DFT results

Compound	Symmetry	Case	Method	Theoretical smallest direct gap [eV]
MgCd$_{4}$Se$_{5}$	No. 119	-1% strain applied along the [110] axis	vdW-DF-cx	0.929